Calculated properties

Crystal; Space group; Case; Method; Remark; Equilibrium activation energy for diffusion by the Hf vacancy mechanism, relative to its most stable site (Hf-rich limit) [eV]; Activation energy for Hf-vacancy-mediated diffusion at equilibrium under B-rich conditions, referenced to the most stable site [eV]
HfB2; P6/mmm; dissolved La, rich limits set by the pure elements or spontaneous vacancies, ignoring other compounds; DFT-r2SCAN; "this method missed its lab check; may not be converged with the cell's size; this route is in doubt"; 10.96; 7.75